Simulation summary

tetragonal NbAl3 (niobium trialuminide) [I4/mmm], D022 structure, in tension along [110], other stresses relaxed by DFT (r2SCAN) -> true tensile stress (at 15% tensile strain) 25.5 GPa, true tensile stress (at 17.5% tensile strain) 26.7 GPa, true tensile stress (at 20% tensile strain) 27.1 GPa, true tensile stress (at 22.5% tensile strain) 26.7 GPa, true tensile stress (at 25% tensile strain) 24.2 GPa
single Cl-for-Si substitution in the terminating Ni/Si plane of NiSi(010), c > a > b cell setting, Cl does not stay on the site when relaxed by RPBE on rescaled rev-vdW-DF2 geometries (remark: the same calculation in rev-vdW-DF2 missed its lab check on pure metals) -> substitution energy (Cl taken from gaseous HCl minus ½ H2, Si returned to solid Si) -0.33 eV, segregation energy (from the like site 5.0 Å deep, negative if this site is favored) -3.90 eV